{"formula": "WO2⁺ + I + 2e⁻ channel in electron ionization of gaseous WO2I", "xc": "r2SCAN-D4//ωB97X-D3(BJ)", "remark": "not checked against measurements", "thermodynamic threshold energy at 0 K [eV]": 12.26}
{"formula": "GaCl⁻ + O dissociation channel of electron attachment to an isolated GaOCl molecule", "xc": "ωB97M-V//ωB97X-D3(BJ)", "remark": "not checked against measurements", "thermodynamic threshold energy at 0 K [eV]": 2.73}
{"formula": "gas-phase reaction e + Ru(O2CH) → Ru⁺ + O2CH + 2e", "xc": "r2SCAN-D4//ωB97X-D3(BJ)", "remark": "not checked against measurements; an atom's spin-orbit lowering may be too small", "thermodynamic threshold energy at 0 K [eV]": 11.00}
{"formula": "MoHCl2⁺ + Cl + 2e⁻ channel in electron ionization of gaseous MoHCl3", "xc": "ωB97M-V//ωB97X-D3(BJ)", "remark": "not checked against measurements", "thermodynamic threshold energy at 0 K [eV]": 12.66}
{"formula": "gas-phase dissociative ionization e⁻ + Se(NH2)(NEtMe) → Se(NH2)⁺ + NEtMe + 2 e⁻", "xc": "PBE0-D3(BJ)//ωB97X-D3(BJ)", "remark": "not checked against measurements", "thermodynamic threshold energy at 0 K [eV]": 10.42}
{"formula": "the gas-phase dissociative electron attachment e⁻ + ZnEt2(OMe2) → ZnEt(OMe2) + C2H5⁻", "xc": "ωB97M-V//ωB97X-D3(BJ)", "remark": "not checked against measurements", "thermodynamic threshold energy at 0 K [eV]": 3.17}
{"formula": "SnH2(SiH3)⁻ + H dissociation channel of electron attachment to an isolated SnH3(SiH3) molecule", "xc": "ωB97M-V//ωB97X-D3(BJ)", "remark": "not checked against measurements", "thermodynamic threshold energy at 0 K [eV]": 0.99}
{"formula": "dissociative electron capture by gaseous W(CF3)Cl5 to form the WCl5⁻ anion and neutral CF3", "xc": "ωB97M-V//ωB97X-D3(BJ)", "remark": "not checked against measurements", "thermodynamic threshold energy at 0 K [eV]": -2.76}